| compound | symmetry | system | functional | remark | result |
|---|---|---|---|---|---|
| chromium boride Cr2B | I4/mcm | Ga_B center, site fraction 1/8 | r²SCAN | - | unit-cell edge length a 5.194 Å; c-axis lattice parameter 4.291 Å; mean distance between the dopant and its 10 nearest neighbours 2.308 Å; relative change in mean atomic volume 4.500 % |
| Ba2PdAg3Sb4 | P-4m2 | neutral Ba vacancy, 30-atom cell, from the pure elements | r²SCAN+SOC | doubtful: it includes the strain energy of another functional's geometry | formation enthalpy 4.11 eV |
| ScBi3O6 | P21/c | (010) surface, 9.2 Å film | LDA | doubtful: it includes the strain energy of another functional's geometry | surface energy 0.65 J m-2 |
| silver nickel oxide AgNiO2 | - | (100)-oriented film, about 10 Å thick, orientation given in the ordered crystal's axes, with selenium in place of the outermost oxygen | PBEsol | - | mean nearest-neighbour (NN) spacing 1.974 Å; distance between the outermost atomic planes 10.66 Å; distance from a substituent to the closest unsubstituted atom of the slab 2.329 Å |